First-principles data

Q: What does harmonic transition-state theory on r2SCAN+rVV10//rev-vdW-DF2 give for adsorbed Al(CH<sub>3</sub>)<sub>3</sub> splitting into adsorbed Al(CH<sub>3</sub>)<sub>2</sub> and adsorbed CH<sub>3</sub> on the Al-terminated (100) facet of RuAl, precovered with 1.9 PF<sub>3</sub> nm⁻² (cell cross-section 1.07 nm^2) (remark: the same calculation in rev-vdW-DF2 missed its lab check on clean surfaces' barriers)?
A: The log10 of the backward rate constant in s⁻¹ (300 °C, per site at unit coverages) is 9.2 and the log10 of the reaction probability per collision from the gas (300 °C, if the layer doesn't block it) is 0.0.

Q: What does r2SCAN on HSE06 geometries give for Li<sub>Al</sub>-Sc<sub>Al</sub> in wurtzite AlN (P6<sub>3</sub>mc) (charge 0, spin 1, about Cs symmetry, nucleus: N with 3 Al at 1.88 to 1.91 Å and 1 Li at 2.16 Å, with the most spin, mean of 2 alike)?
A: The quadrupole coupling eQVzz/h of ¹⁴N is 4.89 MHz and the net spin on the atom (in its Voronoi cell) is 0.670 electrons.

Task: estimate the LAK on r2SCAN geometries result for a Zn atom (bonded to 4 O at 1.89 to 2.07 Å) in amorphous gallium-zinc oxide (1:1 Ga:Zn) (quenched sample no. 6, free of defects) (remark: such values missed their lab check; a learned potential made the glass).
Answer: quadrupole coupling C_Q of ⁶⁷Zn -23.6 MHz

Task: estimate the DD-PBE0 on HSE06 geometries result for Cl<sub>O</sub>-La<sub>Al</sub> in sapphire (Al<sub>2</sub>O<sub>3</sub>) (charge 0, spin 1/2, about C1 symmetry, nucleus: Cl with 3 Al at 2.13 to 2.25 Å and 1 La at 2.61 Å, part of the defect, 2.61 Å from the atom with the most spin) (remark: this charge is never the stable one; the isotropic part lacks core polarization).
Answer: isotropic ³⁵Cl hyperfine coupling a -4.41 MHz and axial ³⁵Cl hyperfine coupling b (A∥ = a + 2b) -0.68 MHz

Task: estimate the DD-RSH-CAM result for a Si<sub>S</sub> center in ordered GeSe<sub>0.75</sub>S<sub>0.25</sub> (P-1) (chemically ordered alloy) (remark: may be too deep; a charge may not be stable).
Answer: transition level above valence band (0/-1) 0.59 eV, transition level below conduction band (0/-1) 0.82 eV, transition level above valence band (-1/-2) 0.61 eV and transition level below conduction band (-1/-2) 0.80 eV

Q: What does r2SCAN+rVV10 give for an isolated Pt adatom on the bare TaC(100) surface?
A: The distance to the nearest C atom (at its lowest site) is 1.98 Å, the height above the clean surface's outermost atom (at its lowest site) is 1.78 Å, the Bader charge (at its lowest site) is -0.58 e and the magnitude of its Hirshfeld spin moment (at its lowest site) is 0.00 μB.

Task: estimate the PBEsol result for random substitution of aluminum by chlorine in Al<sub>3</sub>Ru<sub>2</sub> (I4/mmm) (Al-site fraction 10%, overall site fraction 6.0/100).
Answer: shortest distance from Cl to the nearest Cl 2.76 Å, shortest distance from Cl to the nearest Ru 2.27 Å, shortest distance from Cl to the nearest Al 2.55 Å, shortest distance from Ru to the nearest Ru 2.86 Å, shortest distance from Ru to the nearest Al 2.44 Å and shortest distance from Al to the nearest Al 2.61 Å

Task: estimate the rev-vdW-DF2//r2SCAN+rVV10 result for hexafluoroacetylacetone in its enol form on a pristine MgO(100) surface (molecularly adsorbed at 0.71 per nm²) (remark: not checked against measurements; at best metastable, as a reacted form is lower in r2SCAN+rVV10; a bond of the surface opens).
Answer: adsorption energy (negative if bound) -0.98 eV

Q: What does LAK on r2SCAN geometries give for a Ga atom (bonded to 4 O at 1.79 to 1.91 Å) (the lower in coupling of 2 such) in amorphous gallium-zinc oxide (2:1 Ga:Zn) (quenched sample no. 7, free of defects) (remark: such values missed their lab check; a learned potential made the glass)?
A: The quadrupole coupling C_Q of ⁷¹Ga is -18.1 MHz.

Q: What does DD-r2SCAN give for Be<sub>Ga</sub>-H<sub>i</sub> in wurtzite GaN (ground-state structure at each charge state q) (remark: not checked against measurements)?
A: The lowest principal value of the elastic dipole (positive if it expands the crystal) (charge 0) is -5.7 eV, the middle principal value of the elastic dipole (positive if it expands the crystal) (charge 0) is -5.7 eV and the highest principal value of the elastic dipole (positive if it expands the crystal) (charge 0) is 4.9 eV.

Task: estimate the r2SCAN result for V on Al's site in ScAl (Pm-3m).
Answer: Bader charge of V -0.46 e, magnetic moment of V 2.38 μB, relaxation volume 0.8 Å³, shortest V-Sc distance 2.92 Å and shortest V-Al distance 3.30 Å

Task: estimate the optB88-vdW//rev-vdW-DF2 result for atomic N adsorbed on Mo(110) precovered with 2.7 CH2CHCH2 per nm² (1.12 nm² cell) (remark: the same calculation in rev-vdW-DF2 missed its lab check on clean surfaces).
Answer: formation energy (against NH3(g) and H2(g)) -1.05 eV and change in adsorption energy from the clean surface (positive if weaker) -0.04 eV

Q: What does LAK on r2SCAN geometries give for an O atom (bonded to 2 In and 2 Ga at 1.84 to 2.26 Å) in amorphous In-Ga-Zn-O (In:Ga:Zn = 3:2:1) (quenched sample no. 3, free of defects) (remark: such values missed their lab check; a learned potential made the glass)?
A: The quadrupole coupling C_Q of ¹⁷O is -2.00 MHz.

Q: What does LAK on r2SCAN geometries give for an O atom (neighbours Ga at 1.84 Å (which has 4 O), In at 2.16 Å (4 O), In at 2.19 Å (6 O), In at 2.44 Å (6 O); 2.66 Å from the defect) at an O vacancy (charge +2; the missing O was bonded to 2 In, 1 Ga and 1 Zn; nearest metals Zn at 2.3 Å, Ga at 2.3 Å, In at 2.4 Å, In at 2.4 Å and Zn at 3.7 Å) in amorphous phase of InGaZnO<sub>4</sub> (3 K/ps quench) (remark: such values missed their lab check; a learned potential made the glass)?
A: The quadrupole coupling C_Q of ¹⁷O is -3.07 MHz and the field-gradient asymmetry η is 0.14.

Q: What does r2SCAN on r2SCAN+rVV10 geometries give for a C atom (bonded to 2 H, C and Al; one of 3 alike) of intact adsorbed AlEt3 on β-Si<sub>3</sub>N<sub>4</sub>(0001) surface with 6.0 F and 6.0 NH per nm² (θ = 0.67 nm⁻²) (remark: at best metastable, as a reacted form is lower)?
A: The Bader charge of C (ground state) is -0.65 e, the Bader charge of C (with the core hole, counting its charge) is -1.31 e, the adsorbate's gain of Bader electrons with the core hole (which overstates the charge transfer) is 0.05 and the range of the initial-state C 1s shifts over the like atoms (highest less lowest) is 0.12 eV.

Q: What does r2SCAN+rVV10 give for wurtzite Al<sub>0.67</sub>Sc<sub>0.33</sub>N(0001) sandwiched between short-circuited Ru(0001) electrodes (8 cation planes thick, ordered alloy with zigzag chains of the rarer cation, hcp Ru strained to fit the film, abrupt single-domain model, polarized from bottom to top, with one N moved from the film's outermost layer into the electrode at the top interface, one per 83 Å², neutral cell) (remark: not checked against measurements)?
A: The distance from the emptied site to the nearest Sc (after relaxation) is 2.49 Å, the distance from the emptied site to the nearest Ru (after relaxation) is 2.38 Å, the distance from the emptied site to the nearest N (after relaxation) is 2.99 Å, the distance from the emptied site to the nearest Al (after relaxation) is 2.09 Å and the distance from the moved N to the nearest Ru (after relaxation) is 1.91 Å.

Q: What does ωB97X-D3(BJ) give for the product complex of the gas-phase ligand exchange Sc(N(CH3)2)3 + Al(CH3)3 → Sc(N(CH3)2)2(CH3) + Al(N(CH3)2)(CH3)2 (S = 0)?
A: The entropy at 298 K and 1 bar relative to the separated reactants is -206.2 J/(mol K), the N-Al distance (additional bond between the two reactants) is 1.96 Å, the N-Al Mayer bond order (additional bond between the two reactants) is 0.57 and the total Hirshfeld charge on the first reactant's atoms is 0.28 e.

Task: estimate the RPBE//rev-vdW-DF2 result for CO<sub>2</sub>* → CO* + O* on Ir(100) (remark: the top lies below the separated reactants or products).
Answer: energy of the transition state relative to the gas-phase reactant 0.60 eV

Q: What does PBEsol ΔSCF on r2SCAN+rVV10 geometries give for a surface Cu atom (bonded to H and 8 Cu, and to Si of the adsorbate; 0.1 Å above the adsorbate-free surface's top heavy atom) beside reacted SiH2Cl2 (split into ClH2Si (on Cu) and Cl (on Cu)) on Cu(100) (clean surface) (θ = 0.99 nm⁻²) (remark: its lab check passed, but had no case like this; other products may be lower)?
A: The core-level Cu 2p3/2 binding energy (from the Fermi level, calibrated to one measured line) is 933.02 eV and the core-level Cu 2p3/2 binding-energy shift (relative to the substrate's own line) is 0.21 eV.

Task: estimate the PBEsol result for a Pt<sub>Ga</sub> center in zinc-blende GaAs (charge state +1) (remark: rough, as its electronic state depends on the k-points).
Answer: distance from Pt to As (the 4 nearest As) 2.41 Å

Q: What does PBEsol give for o-ZrO<sub>2</sub> (Pca2_1) anion-doped with Se on 1.56% of the anion sublattice (stress-free conditions, Zr<sub>32</sub>O<sub>63</sub>Se computational cell, 32 formula units reversing polarization by the lowest-barrier unconstrained path located) (remark: not checked against measurements)?
A: The switching barrier is 34.7 meV per formula unit.

Task: estimate the HSE06 ΔSCF on r2SCAN geometries result for a Zn atom (with a share of the trapped electrons; neighbours O at 1.95 and 2.13 Å; H at 1.64 Å; nearest metal Zn at 2.40 Å; 1.6 Å from the defect) at an O vacancy holding one H (charge -1; as H on metal; the missing O was bonded to 1 Ga and 3 Zn; nearest metals Zn at 1.6 Å, Zn at 2.2 Å, Zn at 2.2 Å, Ga at 2.3 Å and Zn at 3.3 Å) in amorphous gallium-zinc oxide (1:5 Ga:Zn) (remark: not checked against measurements; a learned potential made the glass; it may ionize in a larger cell; metals trap two of the electrons, and in HSE06 such forms are almost never as stable as charge +1; without the cell's charged background, about 0.2 eV higher per unit of positive charge).
Answer: core-level Zn 2p binding-energy shift (relative to its element's mean in the defect-free film) 0.10 eV

Q: What does PBEsol give for polar orthorhombic (Pca21) Hf<sub>0.5</sub>Zr<sub>0.5</sub>O<sub>2</sub> (lattice-matched to the polar phase's (101) plane under +1% biaxial strain, own minimum-energy orientation, cation disorder from a single Hf<sub>16</sub>Zr<sub>16</sub>O<sub>64</sub> SQS) (remark: not checked against measurements)?
A: The shortest edge of the pseudocubic cell is 5.046 Å, the middle edge of the pseudocubic cell is 5.085 Å and the longest edge of the pseudocubic cell is 5.263 Å.

Task: estimate the HSE06 result for Sc<sub>Hf</sub>-Si<sub>Hf</sub> in HfO<sub>2</sub> (Pca2<sub>1</sub>) (charge 0, spin 1/2, about C1 symmetry, nucleus: Sc with 7 O at 2.03 to 2.57 Å, part of the defect, 2.57 Å from the atom with the most spin) (remark: not checked against measurements; a lower, rearranged state exists; the electron may be partly the host's own).
Answer: quadrupole coupling eQVzz/h of ⁴⁵Sc -33.5 MHz and field-gradient asymmetry η 0.34